DFT results

DFT-r2SCAN gives a neutral missing ruthenium atom (site 2 of 2) in NbWRu2O8 (#47) (supercell of 36 atoms) a mean outward shift of the defect site's first shell of neighbours of 0.169 Å and a largest shift of a host atom of 0.219 Å.